Q: What does GGA-PBEsol give for intermetallic Ru3Ir (11-20) [P-6m2] (4.0 Å thick film)?
A: The workfunction is 4.71 eV.

Task: estimate the HSE06 hybrid DFT result for the (001) surface of Pt2Pd8Sn [C2/m] (5.9 Å film).
Answer: computed band gap 0.00 eV

Q: What does GGA-PBEsol give for substitutional nitrogen on the carbon site (N_C) (site 1 of 4) in ordered Sn0.125Si0.875C [C2] (1 out of 24) (remark: doubtful: the cell isn't fully relaxed)?
A: The substitution energy is -0.63 eV.

Q: What does r2SCAN+SOC give for Ta5Pt [Cmmm] (remark: doubtful: it includes the strain energy of another functional's geometry)?
A: The E_form is -0.26 eV/atom.

Task: estimate the MACE-MPA-0+D3(BJ) (machine-learned potential) result for ordered LiTe0.5S1.5 [P2_1/c].
Answer: E_form -0.82 eV/atom

Q: What does r2SCAN meta-GGA give for neutral arsenic on the niobium site (As_Nb) (site 1 of 6) in ordered Ta0.25Nb0.75As0.25P0.75 [Cm] (calculated in a cell of 32 atoms)?
A: The avg. 1NN radial relaxation around the defect (+ outward, − inward) is 0.066 Å and the maximum host-atom displacement is 0.171 Å.

Q: What does SOGGA give for ordered In2.5Ga0.5AlNP3 [Cm] (remark: doubtful: it includes the strain energy of another functional's geometry)?
A: The E_form is -0.14 eV/atom.

Task: estimate the GGA-PBEsol result for the (11-20) surface of Sr2Ag2PBi [P3m1] (6.9 Å film).
Answer: ionization energy 4.04 eV

Q: What does GGA-PBEsol give for a neutral lanthanum vacancy (V_La) (site 1 of 7) in intermetallic La13Zn2 [P-1] (calculated in a cell of 30 atoms)?
A: The DOS within ~0.4 eV of E_F is 1.410 states/eV per atom.

Q: What does r2SCAN meta-GGA give for a neutral fluorine vacancy (V_F) (4-fold site) in CsCOF3 (cesium trifluoromethoxide) [P2_1/c] (calculated in a cell of 24 atoms)?
A: The total spin magnetic moment of the cell is 1 Bohr magnetons and the maximum atom-resolved spin moment is 0.216 Bohr magnetons.

Task: estimate the r2SCAN meta-GGA result for Zn substituting for Al (site 1 of 2) in Ti3TaAl4 [C2/m] (1 in 16).
Answer: DOS within ~0.4 eV of E_F 0.698 states/eV per atom

Task: estimate the GGA-PBEsol result for lithium erbium sulfide (LiErS2) [R-3m].
Answer: cell volume per atom 19.2 Å³/atom